First-principles data

According to LAK, O interstitial in a TiN(001)/amorphous HfO2/TiN(001) stack (at interface 1, 1.7 Å away from the last atomic plane of the electrode, 8.6×10¹³ cm⁻²) (remark: one site in one model; the defect moves or rebonds away from this site; includes a wider rearrangement of the stack; only its sign was checked against measurements) has an electron Schottky barrier shift (positive if the effective work function rises) of 0.27 eV.